DFT results

- MoS$_2$Cl$_3$ (space group P-1): PBE density 2.65 g/cm³, cohesive energy 3.51 eV/atom
- AsN$_3$S$_{20}$Cl$_4$ (space group P1): r2SCAN net magnetic moment 0.00 μB per atom
- Li3Mn2(PO4)3 (space group P21/c), ion: Li, by: vacancy, directions: 1: a learned potential (on structures that it relaxed and DFT didn't) migration barrier for Li by vacancies along the easiest path, by a learned potential 0.26 eV
- RbMnBrCl3 (space group R3): r2SCAN formation energy -1.58 eV per atom
- RaPtO$_3$ (space group P6$_3$mc): r2SCAN calculated band gap 2.38 eV
- Ag2BaGeTe4 (space group I222, orthorhombic): r2SCAN+rVV10 density 6.08 g/cm³, energy above competing phases 16 meV/atom, cohesive energy 3.42 eV/atom, states at Fermi level 0.05 per eV per atom
- Li$_7$Rh (space group P6$_3$/mmc): r2SCAN formation energy 0.00 eV per atom
- Fe(SO$_4$)F (space group C2/c): r2SCAN+U spin polarisation of a current along its best direction 0.0 %, largest altermagnetic splitting 0.00 eV, mean altermagnetic splitting 0.000 eV, lead of the best altermagnetic order over the best other -5.2 meV per magnetic atom
- LiEuCdIn (space group F-43m): r2SCAN formation energy -0.42 eV per atom
- LaAuCdAs$_2$ (space group P2/m): r2SCAN+rVV10 shear modulus 31 GPa, Young's modulus 82 GPa
- TlBiO$_2$ (space group P2$_1$/m): PBEsol density 9.10 g/cm³
- ZrV$_2$N$_2$ (space group P-42$_1$m): PBE net magnetic moment 0.00 μB per atom